## SnFe₅ in Cmmm, (021)-oriented surface
r2SCAN+rVV10 results
surface energy σ: 1.89 J/m2